| compound | space group | case | method | remark | surface formation energy [J m-2] |
|---|---|---|---|---|---|
| ZrVO4 | P2/c | (10-1)-oriented surface | DFT (r2SCAN) | - | 1.3 |
| BaGaIO6 | P312 | (2-1-12)-oriented surface | DFT (r2SCAN) | - | 0.9 |
| SrZnBi2 | I4/mmm | (107) surface | r²SCAN+rVV10 | - | 0.6 |
| Hf6NiAl2 | P-62m | (11-21) surface, no spin | DFT (r2SCAN) | - | 2.0 |
| SrAl2O(BO3)2 | R-3c | (0001)-oriented surface | DFT (r2SCAN) | perhaps lowered by a distortion | 0.9 |
| PbIn2O5 | Cmcm | (110)-oriented surface | DFT (r2SCAN) | - | 0.7 |
| K3BaNb4O12 | Im-3m | (310) surface | r²SCAN+rVV10 | - | 1.4 |
| CCTO (calcium copper titanate) | - | (100)-oriented surface | DFT (r2SCAN) | may be polar | 1.3 |